First-principles data

r2SCAN+rVV10 shifted to the HSE06 gap predicts that triclinic C9H5N (P-1, #2) has a refractive index for 589 nm light polarised at an angle of 29° to the a-axis of 1.53, a refractive index for 589 nm light polarised at an angle of 16° to the b-axis of 1.81 and a refractive index n for 589 nm light polarised at 18° to the c axis of 2.78.

r2SCAN+rVV10 shifted to the HSE06 gap predicts that monoclinic Tl2Ag2USe4 (C2/m, #12) has a refractive index at 589 nm nearly parallel to a* of 3.14, a refractive index n for 589 nm light polarised at 7° to the c axis of 3.36 and a RI at 589 nm (along b) of 3.49.